First-principles data

We ran HSE06+BSE on GeSiN2O (Cc) (on the lattice of TiSiN2O) and found that its refractive index at 589 nm with excitons is 1.973. When MoRh2Zn (P4/mmm) is calculated with HISS, the bulk modulus is 248 GPa. When ScAg2GaS4 (I-4) is calculated with PBEsol (remark: without LO-TO splitting), the highest zone-center phonon is 361 cm⁻¹. We ran r2SCAN on potassium hexahydridosilicate (K2SiH6) (Fm-3m) and found that its formation energy is -0.25 eV per atom. When BaPtCuZn (R3m) is calculated with HSE06, the theoretical band gap is 0.00 eV. When TaAu (P4/mmm) is calculated with PBEsol, the lowest optical phonon at the zone centre (negative if imaginary) is 107.8 cm⁻¹. We ran PBEsol on Ga2AlB2Sb5 (Cm) (remark: without LO-TO splitting) and found that its highest zone-center phonon is 529 cm⁻¹. When AlBr2I (P-1) (pressure: 2 GPa) is calculated with HSE06+D3 (remark: without LO-TO splitting), the highest zone-center phonon is 458 cm⁻¹. When InGaSb2 (P3m1) is calculated with SCAN, the formation energy is -0.13 eV per atom. When gamma-TiCu (P4/nmm) (+1.5% biaxial strain in the (110) plane) is calculated with LDA, the density of states within about 0.2 eV of the Fermi level is 0.629 states/eV per atom and the mean Fermi velocity is 3.815 10⁵ m/s. When Pt3S8 (R-3) is calculated with r2SCAN, the density is 6.959 g/cm³, the mean distance to the nearest neighbour is 2.160 Å, the lattice constant a is 8.439 Å, the lattice constant c is 9.770 Å and the mean distance from the S site to its first shell of neighbours is 2.287 Å. We ran r2SCAN+D3(BJ) on HfTiSe4 (P2/m) (+1% biaxial strain in the (100) plane) and found that its longest distance from Ti to its first shell of neighbours is 2.581 Å and its strain normal to the (100) plane is -0.547 %.